Calculated properties

YBO2Se (Cmc21)
functional: hybrid DFT (HSE06)
ΔH_f: -2.7 eV per atom

SrNiZn2 (R3m)
functional: DFT (PBEsol)
remark: without LO-TO splitting
top zone-centre optical mode: 235 cm-1